trigonal Li₂TiS₂ (P3̄m1, #164) / r2SCAN / theoretical density 2.67 g/cc / energy relative to the most stable decomposition products 145 meV/atom / energy of cohesion 4.17 eV/atom
orthorhombic ThRuSe₃ (Pnma, #62) / r²SCAN+rVV10 / theoretical density 8.81 g/cc / energy of cohesion 5.51 eV/atom
orthorhombic CuCrHfSe₄ (Imma, #74) / r2SCAN / theoretical density 6.66 g/cc / energy relative to the most stable decomposition products 5 meV/atom / energy of cohesion 4.42 eV/atom
tetragonal Pd₂Pb₁₅ (I4/m, #87) / r2SCAN / theoretical density 11.02 g/cc / energy relative to the most stable decomposition products 43 meV/atom / energy of cohesion 3.02 eV/atom / density of states at the Fermi level 0.46 per eV per atom
thallium indium sulfide-II (R3̄m, #166) / r²SCAN+rVV10 / theoretical density 6.69 g/cc / energy relative to the most stable decomposition products -41 meV/atom / energy of cohesion 3.50 eV/atom
Sr2BeAs2 (Ibam) / PBE / theoretical density 4.38 g/cc / energy relative to the most stable decomposition products -61 meV/atom / energy of cohesion 3.51 eV/atom
orthorhombic AgCuF₃ (Pnma, #62) / r2SCAN / theoretical density 6.08 g/cc / energy relative to the most stable decomposition products -4 meV/atom / energy of cohesion 3.46 eV/atom
MgCu3Au6 (P4/mmm) / r2SCAN / theoretical density 14.87 g/cc / energy relative to the most stable decomposition products 5 meV/atom / energy of cohesion 3.58 eV/atom / density of states at the Fermi level 0.29 per eV per atom